{"compound": "Ta2CSe", "space_group": "P4/nmm", "system": "(001) surface", "method": "r2SCAN", "work function [eV]": 4.79}
{"compound": "Ti-Ir-Pt-Zn compound Ti2Ir2PtZn", "space_group": "C2/m, no. 12", "system": "(310)-oriented surface", "method": "PBEsol", "work function [eV]": 4.67}
{"compound": "TiFeCo2", "space_group": "P4/mmm", "system": "(101) surface", "method": "r2SCAN", "work function [eV]": 4.28}
{"compound": "TaNiPd2", "space_group": "I4/mmm", "system": "(101) surface, no spin", "method": "r2SCAN", "work function [eV]": 4.57}